[r2SCAN with a full core hole] amorphous InGaZnO4, O atom (neighbours Ga at 1.85 Å (which has 4 O), Zn at 2.01 Å (4 O), Ga at 2.09 Å (5 O), Zn at 2.21 Å (5 O); 3.75 Å from the defect) at an O vacancy (charge 0; the missing O was bonded to 2 In and 1 Zn; nearest metals In at 1.8 Å, In at 1.8 Å, Zn at 2.9 Å, Zn at 3.4 Å and Ga at 3.6 Å), smeared by 1 eV, energy axis anchored to the peak position measured for ZnO (remark: such values missed their lab check; a learned potential made the glass): O K-edge absorption onset at a cross section of 0.25 Mb = 532.12 eV, centroid energy of the O K-edge absorption spectrum between 528 and 548 eV = 538.71 eV, energy of the 1st of 4 peaks in the oxygen K-edge X-ray absorption spectrum = 534.4 eV, O K-edge XAS peak position (peak 2 of 4) = 537.0 eV, O K-edge XAS peak energy E_peak (3rd of 4) = 538.5 eV, position of the 4th of 4 absorption peaks at the O K edge = 547.2 eV